DFT results

We ran r2SCAN on K6Ti2O7 in P21/c and found that its powder d is 0.00 pm/V and its largest d with pump and harmonic polarised alike is 0.00 pm/V.
We ran r2SCAN on BeS (beryllium sulfide) in P63mc and found that its powder d is 1.69 pm/V, its largest d with pump and harmonic polarised alike is 3.30 pm/V and its Miller ratio is 0.027 pm/V.
We ran r2SCAN on GaAlAsP in R3m and found that its powder d is 35.4 pm/V, its largest d with pump and harmonic polarised alike is 51.7 pm/V and its Miller ratio is 0.070 pm/V.
When Ag2AlBO4 in I-4 is calculated with r2SCAN, the powder d is 4.23 pm/V, the largest d with pump and harmonic polarised alike is 5.78 pm/V and the Miller ratio is 0.133 pm/V.
When Zn3BeO4 in Pmn21 is calculated with r2SCAN, the powder d is 2.89 pm/V, the largest d with pump and harmonic polarised alike is 5.55 pm/V and the Miller ratio is 0.128 pm/V.
When (H3O)LiSO4 in Pna21 is calculated with r2SCAN, the powder d is 0.25 pm/V, the largest d with pump and harmonic polarised alike is 0.37 pm/V and the Miller ratio is 0.134 pm/V.
When HfTiS6 in Pm is calculated with r2SCAN, the powder d is 20.0 pm/V, the largest d with pump and harmonic polarised alike is 32.0 pm/V and the Miller ratio is 0.055 pm/V.
When Ba2S3 in I41md is calculated with r2SCAN, the powder d is 10.4 pm/V, the largest d with pump and harmonic polarised alike is 22.4 pm/V and the Miller ratio is 0.176 pm/V.
We ran r2SCAN on InAl3As4 in P-43m and found that its powder d is 33.8 pm/V, its largest d with pump and harmonic polarised alike is 46.2 pm/V, its refractive index is 2.998 and its Miller ratio is 0.066 pm/V.
We ran r2SCAN on GaO (gallium monoxide) in Imm2 and found that its powder d is 2.62 pm/V, its largest d with pump and harmonic polarised alike is 3.47 pm/V and its Miller ratio is 0.088 pm/V.
We ran r2SCAN on Nb2O5 (niobium pentoxide) in C2 and found that its powder d is 8.93 pm/V, its largest d with pump and harmonic polarised alike is 12.8 pm/V and its Miller ratio is 0.062 pm/V.
We ran r2SCAN on BaZnSiO4 (barium zinc orthosilicate) in P63 and found that its powder d is 0.47 pm/V, its largest d with pump and harmonic polarised alike is 0.75 pm/V and its Miller ratio is 0.058 pm/V.
When MgTe in R3m is calculated with r2SCAN, the powder d is 6.03 pm/V, the largest d with pump and harmonic polarised alike is 10.3 pm/V and the Miller ratio is 0.097 pm/V.
When Sr3V2O8 in R-3m is calculated with r2SCAN, the powder d is 0.00 pm/V and the largest d with pump and harmonic polarised alike is 0.00 pm/V.
When Li7SbO6 in R3 is calculated with r2SCAN, the powder d is 0.42 pm/V, the largest d with pump and harmonic polarised alike is 0.60 pm/V and the Miller ratio is 0.053 pm/V.
When RbLi2(BH4)3 in P6222 is calculated with r2SCAN, the powder d is 0.00 pm/V and the largest d with pump and harmonic polarised alike is 0.00 pm/V.
We ran r2SCAN on TiO(IO3)2 in Cmc21 and found that its powder d is 9.50 pm/V, its largest d with pump and harmonic polarised alike is 21.0 pm/V and its Miller ratio is 0.207 pm/V.
We ran r2SCAN on CuCNH2S2 in P212121 and found that its powder d is 0.59 pm/V, its largest d with pump and harmonic polarised alike is 0.80 pm/V and its Miller ratio is 0.007 pm/V.
We ran r2SCAN on SrLaGaO4 in I4mm and found that its powder d is 1.78 pm/V, its largest d with pump and harmonic polarised alike is 1.89 pm/V and its Miller ratio is 0.054 pm/V.
When C5H6BiCl4N in Cc is calculated with r2SCAN, the powder d is 0.81 pm/V, the largest d with pump and harmonic polarised alike is 1.47 pm/V and the Miller ratio is 0.075 pm/V.
When W3MoSe4S4 in P3m1 is calculated with r2SCAN, the powder d is 3.43 pm/V, the largest d with pump and harmonic polarised alike is 4.91 pm/V and the Miller ratio is 0.003 pm/V.
When rhabdophane-type samarium phosphate in P6422 is calculated with r2SCAN, the powder d is 0.00 pm/V and the largest d with pump and harmonic polarised alike is 0.00 pm/V.
When GeS2 in I-42d is calculated with r2SCAN, the powder d is 18.3 pm/V, the largest d with pump and harmonic polarised alike is 25.0 pm/V and the Miller ratio is 0.228 pm/V.
When monoclinic Cu2SiS3 in Cc is calculated with r2SCAN, the powder d is 58.6 pm/V, the largest d with pump and harmonic polarised alike is 104 pm/V and the Miller ratio is 0.168 pm/V.